1. Ba₃Co(CN)₃ [P6₃/m]: AMSET without the carriers' screening of phonons (r2SCAN's bands fitted to HSE06's, with spin-orbit coupling) μ_p at 600 K from AMSET 2 cm²/Vs, maximum p-type power factor at 600 K from AMSET 4.8 μW/(cm K²), AMSET thermopower at 600 K for 10¹⁹ cm⁻³ hole doping 532 uV/K, peak p-type ZT at 600 K with an assumed lattice thermal conductivity 0.25, μ_h (AMSET, 600 K, second-best axis) 1 cm²/Vs, hole POP scattering rate at 600 K (undoped crystal) 512.4 per ps
2. AgCdInS3 [Cm]: AMSET without the carriers' screening of phonons (r2SCAN's bands fitted to HSE06's, with spin-orbit coupling) μ_p at 600 K from AMSET 8 cm²/Vs, maximum p-type power factor at 600 K from AMSET 6.9 μW/(cm K²), AMSET thermopower at 600 K for 10¹⁹ cm⁻³ hole doping 441 uV/K, peak p-type ZT at 600 K with an assumed lattice thermal conductivity 0.35, μ_h (AMSET, 600 K, second-best axis) 4 cm²/Vs, hole POP scattering rate at 600 K (undoped crystal) 206.9 per ps
3. Bi₃InSe₆ [R3m]: AMSET without the carriers' screening of phonons (r2SCAN's bands fitted to HSE06's, with spin-orbit coupling) μ_p at 600 K from AMSET 60 cm²/Vs, maximum p-type power factor at 600 K from AMSET 2.2 μW/(cm K²), AMSET thermopower at 600 K for 10¹⁹ cm⁻³ hole doping 140 uV/K, peak p-type ZT at 600 K with an assumed lattice thermal conductivity 0.11, μ_h (AMSET, 600 K, second-best axis) 65 cm²/Vs, hole POP scattering rate at 600 K (undoped crystal) 112.8 per ps
4. CsKTe [P4/nmm]: AMSET without the carriers' screening of phonons (r2SCAN's bands fitted to HSE06's, with spin-orbit coupling) μ_p at 600 K from AMSET 1 cm²/Vs, maximum p-type power factor at 600 K from AMSET 0.9 μW/(cm K²), AMSET thermopower at 600 K for 10¹⁹ cm⁻³ hole doping 431 uV/K, peak p-type ZT at 600 K with an assumed lattice thermal conductivity 0.05, μ_h (AMSET, 600 K, second-best axis) 1 cm²/Vs, hole POP scattering rate at 600 K (undoped crystal) 913.3 per ps
5. AgInSnS₄ [Imma]: AMSET without the carriers' screening of phonons (r2SCAN's bands fitted to HSE06's, with spin-orbit coupling) μ_p at 600 K from AMSET 5 cm²/Vs, maximum p-type power factor at 600 K from AMSET 14.7 μW/(cm K²), AMSET thermopower at 600 K for 10¹⁹ cm⁻³ hole doping 546 uV/K, peak p-type ZT at 600 K with an assumed lattice thermal conductivity 0.66, μ_h (AMSET, 600 K, second-best axis) 4 cm²/Vs, hole POP scattering rate at 600 K (undoped crystal) 248.7 per ps
6. ordered Hg₀.₂₅Zn₀.₇₅Se [Pmn2₁]: AMSET without the carriers' screening of phonons (r2SCAN's bands fitted to HSE06's, with spin-orbit coupling) μ_p at 600 K from AMSET 9 cm²/Vs, maximum p-type power factor at 600 K from AMSET 6.7 μW/(cm K²), AMSET thermopower at 600 K for 10¹⁹ cm⁻³ hole doping 392 uV/K, peak p-type ZT at 600 K with an assumed lattice thermal conductivity 0.30, μ_h (AMSET, 600 K, second-best axis) 9 cm²/Vs, hole POP scattering rate at 600 K (undoped crystal) 208.7 per ps
7. ZnSbO₂Cl [P2₁/m]: AMSET without the carriers' screening of phonons (r2SCAN's bands fitted to HSE06's, with spin-orbit coupling) μ_p at 600 K from AMSET 3 cm²/Vs, maximum p-type power factor at 600 K from AMSET 1.8 μW/(cm K²), AMSET thermopower at 600 K for 10¹⁹ cm⁻³ hole doping 398 uV/K, peak p-type ZT at 600 K with an assumed lattice thermal conductivity 0.10, μ_h (AMSET, 600 K, second-best axis) 3 cm²/Vs, hole POP scattering rate at 600 K (undoped crystal) 522.5 per ps
8. ilmenite NaBiO₃, temperature: 600, carriers: holes, doping: 19: AMSET, without screening, in r2SCAN with spin-orbit coupling μ_p at 600 K from AMSET 0.0 cm²/Vs, AMSET thermopower at 600 K for 10¹⁹ cm⁻³ hole doping 688 uV/K, maximum p-type power factor at 600 K from AMSET 1.2 μW/(cm K²)